Calculated properties

* Nb4SiC3 MAX phase: r2SCAN B0 253 GPa
* SrAu2ZnSi [I-4m2]: r2SCAN zz component of the Sr electric-field-gradient tensor in its principal axis system 2.28 ×10²¹ V/m², asymmetry parameter of the electric field gradient at Sr 0.00, magnitude of CQ(Sr) 16.8 MHz, highest nuclear quadrupole resonance frequency of strontium 2.80 MHz, zz component of the Zn electric-field-gradient tensor in its principal axis system 2.65 ×10²¹ V/m², asymmetry parameter of the electric field gradient at Zn 0.00
* TlGa2UBr8 [P2/m]: r²SCAN+rVV10 magnetic moment per atom 0.00 μB per atom
* monoclinic U6O11 [#8]: HSE06 max abs(m) in U atomic spheres 2.04 μB
* triclinic KBa2MnCl8 [#2]: r²SCAN+U+rVV10 zz component of the K electric-field-gradient tensor in its principal axis system -3.31 ×10²¹ V/m², asymmetry parameter of the electric field gradient at K 0.54, magnitude of CQ(K) 4.83 MHz, highest nuclear quadrupole resonance frequency of potassium 2.53 MHz, zz component of the Ba electric-field-gradient tensor in its principal axis system -6.99 ×10²¹ V/m², asymmetry parameter of the electric field gradient at Ba 0.79
* orthorhombic Sc3AgC [#74]: r2SCAN Bader partial charge averaged over Sc sites 1.57 e, Bader partial charge averaged over Ag sites -2.31 e, Bader partial charge averaged over C sites -2.38 e
* rhombohedral Cs2U(BO3)2 [#166]: r²SCAN+U effective DOS Nv (T = 300 K) 3.7e+20 cm^-3, separation of the two highest valence bands in the VBM spin channel 0.21 eV, absolute VBM↑–VBM↓ separation 1.86 eV
* Bi2Sn3S6 [C2/m]: r²SCAN+rVV10 B0 38 GPa
* tetragonal Cu2ScO4 [#88]: r²SCAN shifted to the HSE06 gap no(589 nm) 3.09, real part of the refractive index for E ∥ c at 589 nm 3.79
* SrNi2V2O8 [I41cd]: r²SCAN+U separation of the two highest valence bands in the VBM spin channel 0.00 eV
* marcasite sodium superoxide: r²SCAN shifted to the HSE06 gap long-wavelength refractive index 1.50, electronic dielectric constant 2.24, 589 nm refractive index 1.55, double refraction at long wavelengths 0.112, 589 nm birefringence 0.123, photon energy hν at the 1 per micron onset of direct absorption 2.71 eV
* rhombohedral RbPt4O8 [#166]: r2SCAN ωp 0.49 eV, √⟨v_F²⟩ 0.54 ×10⁵ m/s, ρ0 × λ 125 ×10⁻¹⁶ Ω m², minimum plasma energy ħω_p 0.16 eV, maximum plasma frequency 0.59 eV, ρλ product along the best axis 89.6 ×10⁻¹⁶ Ω m²